formula; symmetry; theory; remark; result
Co5 Mn3 Ni2; P4mm, #99; MEAM (force field); not the ground state; "C44 82.23 GPa; Poisson's ratio (Hill) 0.329"
Cl1 Cs3 F2; P-3m1, #164; SevenNet-l3i5 (machine-learned potential); -; "C44 9.07 GPa; Poisson's ratio (Hill) 0.280; longitudinal wave velocity of the polycrystalline aggregate 2.424 km/s; transverse sound velocity v_t of the polycrystalline aggregate 1.341 km/s; Debye characteristic temperature from elastic data 138.0 K"
alpha-AgGaO2; R-3m; PBEsol; -; "C44 16.52 GPa; Poisson's ratio (Hill) 0.356"
Co4 Ir3 Rh1; R3m, #160; PET-OMat-S (machine-learned potential); -; "C44 106.0 GPa; Poisson's ratio (Hill) 0.274; longitudinal wave velocity of the polycrystalline aggregate 5.367 km/s; transverse sound velocity v_t of the polycrystalline aggregate 2.993 km/s; Debye characteristic temperature from elastic data 422.6 K"
Al1 Au3 Pd4; I4/mmm, #139; PET-OMat-S (machine-learned potential); -; "C44 67.77 GPa; Poisson's ratio (Hill) 0.386; longitudinal wave velocity of the polycrystalline aggregate 3.849 km/s; transverse sound velocity v_t of the polycrystalline aggregate 1.660 km/s; Debye characteristic temperature from elastic data 221.3 K"
Hg3 Te5 Zn2; I-4m2, #119; PBEsol; -; "C44 24.07 GPa; Poisson's ratio (Hill) 0.332; longitudinal wave velocity of the polycrystalline aggregate 3.071 km/s; transverse sound velocity v_t of the polycrystalline aggregate 1.542 km/s; Debye characteristic temperature from elastic data 162.7 K"
CsCrSe2; R3m; HSE06; -; "C44 24.11 GPa; largest on-site spin moment 3.247 μ_B; Poisson's ratio (Hill) 0.243; longitudinal wave velocity of the polycrystalline aggregate 3.913 km/s; transverse sound velocity v_t of the polycrystalline aggregate 2.279 km/s; Debye characteristic temperature from elastic data 252.9 K"
Cu1 In1 Mg1 Ti1; P4mm, #99; PET-OMat-S (machine-learned potential); -; "C44 48.07 GPa; Poisson's ratio (Hill) 0.277; longitudinal wave velocity of the polycrystalline aggregate 4.702 km/s; transverse sound velocity v_t of the polycrystalline aggregate 2.613 km/s; Debye characteristic temperature from elastic data 331.3 K"
Ag8 Ti1; I4/mmm, #139; PET-OMat-S (machine-learned potential); -; "C44 39.45 GPa; highest Γ-point phonon frequency of the simulation cell 188.8 1/cm; Poisson's ratio (Hill) 0.370; longitudinal wave velocity of the polycrystalline aggregate 3.619 km/s; transverse sound velocity v_t of the polycrystalline aggregate 1.642 km/s; Debye characteristic temperature from elastic data 211.1 K"
VTe2H; R3m; PET-OMat-S+D3(BJ) (machine-learned potential); -; "C44 23.01 GPa; Poisson's ratio (Hill) 0.251"
Cu2 Ti1; P6/mmm, #191; EAM (force field); -; "C44 24.57 GPa; Poisson's ratio (Hill) 0.316; longitudinal wave velocity of the polycrystalline aggregate 4.831 km/s; transverse sound velocity v_t of the polycrystalline aggregate 2.505 km/s; Debye characteristic temperature from elastic data 346.1 K"
Co2 Cu3 Zr3; P-62m, #189; EAM (force field); doubtful: it relaxed to a cell whose proportions differ from the given one's by over 8%; "C44 89.68 GPa; Poisson's ratio (Hill) 0.357; longitudinal wave velocity of the polycrystalline aggregate 4.949 km/s; transverse sound velocity v_t of the polycrystalline aggregate 2.334 km/s; Debye characteristic temperature from elastic data 315.4 K"
GaB2P2Sb; P3m1; PBEsol; -; "C44 73.61 GPa; Poisson's ratio (Hill) 0.201; H_V (empirical estimate) 12.26 GPa; longitudinal wave velocity of the polycrystalline aggregate 6.851 km/s; transverse sound velocity v_t of the polycrystalline aggregate 4.190 km/s; Debye characteristic temperature from elastic data 541.4 K"
C2 Ti1 V1; P63/mmc, #194; SevenNet-l3i5 (machine-learned potential); -; "C44 127.3 GPa; Poisson's ratio (Hill) 0.304; longitudinal wave velocity of the polycrystalline aggregate 9.210 km/s; transverse sound velocity v_t of the polycrystalline aggregate 4.891 km/s; Debye characteristic temperature from elastic data 766.6 K"
Cd3Zn2SeTe4; I-4m2; MACE-MPA-0 (machine-learned potential); -; "C44 20.70 GPa; Poisson's ratio (Hill) 0.333; longitudinal wave velocity of the polycrystalline aggregate 3.347 km/s; transverse sound velocity v_t of the polycrystalline aggregate 1.674 km/s; Debye characteristic temperature from elastic data 175.3 K"
Al1 C2 In1 V4; P-6m2, #187; PET-OMAD-S (machine-learned potential); -; "C44 118.9 GPa; Poisson's ratio (Hill) 0.231; longitudinal wave velocity of the polycrystalline aggregate 6.967 km/s; transverse sound velocity v_t of the polycrystalline aggregate 4.121 km/s; Debye characteristic temperature from elastic data 588.4 K"
Al3 Ni1 Ti2; P63/mmc, #194; SevenNet-0 (machine-learned potential); -; "C44 58.19 GPa; Poisson's ratio (Hill) 0.319; longitudinal wave velocity of the polycrystalline aggregate 7.087 km/s; transverse sound velocity v_t of the polycrystalline aggregate 3.655 km/s; Debye characteristic temperature from elastic data 495.3 K"
Cs2 I4 Mg1; I4/mmm, #139; PBEsol; -; "C44 2.34 GPa; Poisson's ratio (Hill) 0.326; longitudinal wave velocity of the polycrystalline aggregate 2.199 km/s; transverse sound velocity v_t of the polycrystalline aggregate 1.117 km/s; Debye characteristic temperature from elastic data 105.0 K"
Fe1 Ta6 V1; I4/mmm, #139; PET-OMat-S (machine-learned potential); -; "C44 42.75 GPa; Poisson's ratio (Hill) 0.390; longitudinal wave velocity of the polycrystalline aggregate 4.150 km/s; transverse sound velocity v_t of the polycrystalline aggregate 1.764 km/s; Debye characteristic temperature from elastic data 232.4 K"
I2 Mg2 Se1; P-3m1, #164; LDA; -; "C44 12.64 GPa; Poisson's ratio (Hill) 0.261"
C1 In1 N1 Si1; P3m1, #156; PBEsol; -; "C44 72.98 GPa; Poisson's ratio (Hill) 0.259; longitudinal wave velocity of the polycrystalline aggregate 7.377 km/s; transverse sound velocity v_t of the polycrystalline aggregate 4.209 km/s; Debye characteristic temperature from elastic data 599.3 K"
CsLiTlBi; R3m; PET-MAD-S 1.6 (machine-learned potential); -; "C44 10.21 GPa; Poisson's ratio (Hill) 0.260; longitudinal wave velocity of the polycrystalline aggregate 2.243 km/s; transverse sound velocity v_t of the polycrystalline aggregate 1.277 km/s; Debye characteristic temperature from elastic data 126.4 K"
Cu1 Rh3 Ti2; P-3m1, #164; PET-OMat-S (machine-learned potential); -; "C44 43.46 GPa; Poisson's ratio (Hill) 0.382; longitudinal wave velocity of the polycrystalline aggregate 5.225 km/s; transverse sound velocity v_t of the polycrystalline aggregate 2.286 km/s; Debye characteristic temperature from elastic data 317.0 K"
Co1 Mn1 Si2; C2/m, #12; MACE-MPA-0 (machine-learned potential); -; "C44 121.7 GPa; Poisson's ratio (Hill) 0.337; longitudinal wave velocity of the polycrystalline aggregate 7.501 km/s; transverse sound velocity v_t of the polycrystalline aggregate 3.719 km/s; Debye characteristic temperature from elastic data 569.2 K"